DFT results

| Compound | Case | Functional | Remark | C_Q (e²qQ/h) of ⁷¹Ga [MHz] | Quadrupolar asymmetry |
|---|---|---|---|---|---|
| amorphous InGaZnO4 | Ga atom (bonded to 4 O; 3.79 Å from the defect) at an O vacancy holding one H (charge -1; as H on metal; the missing O was bonded to 1 In, 1 Ga and 1 Zn; nearest metals Ga at 1.4 Å, In at 1.7 Å, Zn at 2.2 Å, Zn at 3.3 Å and In at 3.5 Å) | r²SCAN | such values missed their lab check; a learned potential made the glass; metals trap two of the electrons, and in HSE06 such forms are almost never as stable as charge +1 | -9.3 | 0.64 |